Calculated properties

According to r²SCAN50, tetragonal K5CoSeO2 (P4/mmm, #123) (remark: doubtful) has a calculated maximum bandgap in the neighbourhood of the Fermi energy of 4.005 eV.

According to MACE-MPA-0 (machine-learned potential), LaInZnSe3 (P21/m) has an arithmetic mean of the Voigt and Reuss shear moduli of 14.52 GPa, an aggregate Young's modulus Y (VRH) of 35.75 GPa, a highest Γ-point phonon frequency of the simulation cell of 197.1 cm^-1, a Hill-averaged Poisson ratio of 0.231, a polycrystalline longitudinal sound velocity of 2.902 km/s and a polycrystalline transverse sound velocity of 1.717 km/s.

According to r2SCAN, substitutional P on the N site in tetragonal Ca2PtAuN (P4/mmm, #123) (1/8 substitution) has a ΔE_sub of 0.72 eV.

At the r²SCAN+D3(BJ)-ATM+SOC level, HgZn2SSe2 (Imm2) shows a hole effective mass (harmonic mean over directions) of 0.204 m_0.

According to HISS, the (010) surface of Sr2Ga2Ge (C2/m) (8.4 Å film) has a density of states within about 0.2 eV of the Fermi energy of 0.433 states/eV per atom.

At the HSE06 level, substitutional In on the Zn site (site 1 of 2) in triclinic Mg2Hg3Zn2Te7 (P1, #1) (1/4 substitution) (remark: doubtful: it includes the strain energy of another functional's geometry) shows a ΔE_sub of 1.08 eV.

According to r2SCAN, a neutral Sn-on-Pd antisite defect (site 1 of 4) in tetragonal Pd9AuSn2 (P4/mmm, #123) (24 atoms/cell) has a mean outward NN displacement Δr around the defect of 0.001 angstrom and a max. displacement of host atoms of 0.009 angstrom.

At the r²SCAN+rVV10 level, a tetragonal zirconium germanate(110) slab (I41/amd, #141) (9.5 Å thin film) shows an ionization potential of 8.10 eV.

According to HSE06, a neutral H interstitial in trigonal InMnGaF6 (P312, #149) (27 atoms/cell) has a calculated maximum bandgap in the neighbourhood of the Fermi energy of 2.312 eV, a calculated energy gap between occupied and unoccupied states of 1.292 eV, a M_tot per cell of 14 μB and a largest single-site spin moment (m_max) of 4.649 μB.

According to HISS, Li3AcP2 (P-3m1) has a calculated band gap of 1.49 eV.

According to r²SCAN+SOC, substitutional In on the Si site in tetragonal YAu2Si2 (I4/mmm, #139) (1/10 substitution) has a density of states within about 0.4 eV of the Fermi energy of 0.254 states/eV per atom.

At the HSE06 level, substitutional vanadium on the Ti site in hexagonal Zr3Ti2Sb3 (P63/mcm, #193) (1/8 substitution) shows a density of states within about 0.4 eV of the Fermi energy of 0.666 states/eV per atom.

At the HLE17 level, an orthorhombic Cu2SiSeTe2(110) slab (Cmc21, #36) (12.1 Å thin film) shows a calculated band gap of 0.44 eV.

When bulk La2O3 (hexagonal, P-3m1) is measured, the band gap is 5.8 eV. At the LDA level, a hexagonal lanthana(10-11) slab (P-3m1, #164) (11.8 Å thin film) shows a calculated band gap of 1.24 eV.

At the HSE06 level, substitutional Al on the Ag site in delafossite silver indium oxide (R-3m, #166) (1/16 substitution) (remark: doubtful) shows a calculated energy gap between occupied and unoccupied states of 0.220 eV.

According to PBEsol, the (100) surface of PtSnTe (Pca21) (13.0 Å film) has a density of states within about 0.2 eV of the Fermi energy of 0.406 states/eV per atom.

At the SOGGA level, the (110) surface of TaNbCo (Fmmm) (4.3 Å film) (remark: doubtful: it includes the strain energy of another functional's geometry) shows a surface energy σ of 3.00 J/m^2.

According to SCAN+rVV10, the (0001) surface of Au2Ag3 (R-3m) (11.8 Å film) (remark: doubtful: it includes the strain energy of another functional's geometry) has a surface energy σ of 1.31 J/m^2.

According to ωB97X, Ga substituting for B (site 6 of 6) in B6As5Sb (Pm) (1 in 24) has a calculated maximum bandgap in the neighbourhood of the Fermi energy of 5.774 eV and a calculated energy gap between occupied and unoccupied states of 5.774 eV.

At the r2SCAN level, a neutral H interstitial in Pb4S3Te (Cm) (32-atom cell, from the pure elements) (remark: doubtful: it includes the strain energy of another functional's geometry) shows a ΔE_f of 1.10 eV.

According to SOGGA, a neutral Al monovacancy (site 1 of 2) in triclinic Ga4Al3Sb7 (P1, #1) (28 atoms/cell) has a calculated maximum bandgap in the neighbourhood of the Fermi energy of 0.419 eV and a calculated energy gap between occupied and unoccupied states of 0.000 eV.

At the PET-OMat-S (machine-learned potential) level, tetragonal ZrTa2Al4 (I4/mmm, #139) (remark: without LO-TO splitting) shows a maximum zone-center phonon frequency (no LO-TO splitting) of 411 cm^-1.

According to MACE-MPA-0 (machine-learned potential), orthorhombic Ag2SnSe3 (Fdd2, #43) has a mean atomic volume of 28.6 Å³/atom.

At the BEEF-vdW level, substitutional Pt on the Pd site (site 1 of 2) in tetragonal MgPd2Cu (I4/mmm, #139) (1/16 substitution) (remark: doubtful: it includes the strain energy of another functional's geometry) shows a ΔE_sub of -0.12 eV.

According to rev-vdW-DF2, substitutional W on the Si site in CaF2-type cobalt disilicide (1/16 substitution) has a density of states within about 0.4 eV of the Fermi energy of 0.358 states/eV per atom.

According to HSE06, substitutional Cl on the O site (next to 1 Cd, 3 Na and 2 Sn) in monoclinic Na2CdSnO4 (P2/m, #10) (1/16 substitution) has a calculated maximum bandgap in the neighbourhood of the Fermi energy of 2.373 eV and a calculated energy gap between occupied and unoccupied states of 0.000 eV.

According to r2SCAN, tetragonal Sc4AsSe3 (I4/mmm, #139) has a lattice constant a of 5.463 angstrom and a c of 11.00 angstrom.

According to r2SCAN, a tetragonal Mg2Ni4C(001) slab (I41/amd, #141) (11.2 Å thin film) has an electron work function of 4.02 eV.

According to r2SCAN, substitutional Cd on the Al site in trigonal Co2Al2Si (P-3m1, #164) (1/12 substitution) has a lattice constant a of 3.871 angstrom, a c of 4.959 angstrom, an average nearest-neighbor distance at the 11-coordinate dopant site of 2.702 angstrom and a ΔV_atom/V_atom of 1.617 %.

At the PBEsol level, a neutral P vacancy (next to 3 B and 1 Ga) in Ga2BP3 (P3m1) (24-atom cell) shows a M_tot per cell of 1 μB and a largest single-site spin moment (m_max) of 0.203 μB.

According to PBEsol, monoclinic Nb2RuTe4 (C2/m, #12) has a Θ_D (elastic) of 290.2 K.

According to r²SCAN+D3(BJ), monoclinic ordered Zr0.5Ti0.5Te2 (C2/m, #12) has an avg. interlayer spacing of 6.643 angstrom.